Calculated properties

- orthorhombic YbPdZn(001) slab in Pnma, 7.8 Å slab: N12 (remark: doubtful: it includes the strain energy of another functional's geometry) surface energy 1.16 J/m²
- rhombohedral Ca4NiO6 in R-3c, Pd_Ni defect, 1/4 substitution: HISS computed widest gap near the Fermi level 3.685 eV, computed gap between filled and empty levels 3.685 eV